First-principles data

## monoclinic HfO2, Pd_Hf defect, charge +2, spin 1, about C1 symmetry
DD-PBE0 on HSE06 geometries results
total spin population on the Hf atoms: -0.05 electrons
total spin population on the O atoms: 1.98 electrons
total spin population on the Pd atoms: 0.07 electrons

## ordered Hf0.5Zr0.5O2 in No. 7, W_Hf defect, polar orthorhombic phase, Hf and Zr in alternate (001) planes, charge +1, spin 1/2, about C1 symmetry
r²SCAN on HSE06 geometries results
total spin population on the Hf atoms: 0.01 electrons
total spin population on the O atoms: 0.22 electrons
total spin population on the W atoms: 0.73 electrons
total spin population on the Zr atoms: 0.04 electrons